compound  system  functional  remark  reaction energy (from the separated reactants to the adsorbed products) [eV]
a-HfO₂ slab with 6.7 surface OH per nm²  reaction [C2H3O2]* + HfCp2Cl2 → Cl* + [C2H3O2]Hf(C5H5)2Cl* (HfCp2Cl2 = dichlorobis(cyclopentadienyl)hafnium) at a full inhibitor layer of acetic acid (bound by AcOH + OH* → C2H3O2* + H2O; 6.7 per nm²), less one molecule per cell,, 1.19 nm² supercell  rev-vdW-DF2//r²SCAN+rVV10  not checked against measurements; one patch of a glass that a learned potential made  0.43